Simulation summary

Task: estimate the r2SCAN+rVV10 with HSE06 band edges result for a tetragonal CaZnF$_4$ (001)/orthorhombic CdP$_2$ (100) stack.
Answer: valence band step from CdP$_2$ to CaZnF$_4$ -5.79 eV and conduction band step from CdP$_2$ to CaZnF$_4$ -0.08 eV